Computed values

At the HSE06 hybrid DFT level, an As vacancy near the interface of Al2O3 on cation-terminated In0.5Ga0.5As(001) (2.0 Å into the In0.5Ga0.5As from interface 1, the upper cation-terminated (001) face of In0.5Ga0.5As against Al2O3, at a site bonded to 2 Ga + 2 In) (remark: one site in one model; this method missed its lab check) shows an isotropic 115In hyperfine parameter at the most spin-polarized atom in charge state -2 of 3314.4 MHz.